crystal; space group; system; functional; remark; result
SiO2; P21/c; electrons; HSE06 + SOC; -; "thermopower S with 1e+18 carriers/cm³ at 900 K -556 μV/K; thermopower S with 1e+19 carriers/cm³ at 900 K -358 μV/K; thermopower S with 1e+20 carriers/cm³ at 900 K -173 μV/K"
NaAlGe; P4/nmm; -; r2SCAN + SOC; The undoped crystal's own electrons and holes change the coefficient by 10 μV/K or more up to 10²⁰ per cm³ at 300 K, up to 10²¹ at 600 K and up to 10²¹ at 900 K, and the second set's often at heavier doping and lower temperature too. Those values hang on the overlap, and on giving electrons and holes the same relaxation time. r2SCAN can close a real gap. HSE06 gives these bands no gap; "thermopower S (undoped, T = 300 K) 36 μV/K; thermopower S (undoped, T = 600 K) 51 μV/K; thermopower S (undoped, T = 900 K) 50 μV/K"
SiOF2; Pnna; holes; r2SCAN + SOC; The holes are so heavy that they may hop rather than move in bands, which the calculation assumes; "thermopower S with 1e+18 carriers/cm³ at 300 K 777 μV/K; thermopower S with 1e+19 carriers/cm³ at 300 K 578 μV/K; thermopower S with 1e+20 carriers/cm³ at 300 K 381 μV/K; thermopower S with 1e+21 carriers/cm³ at 300 K 190 μV/K"
monoclinic Cs2NbF6; #12; -; DFT-r2SCAN; -; μ_0M 0.067 T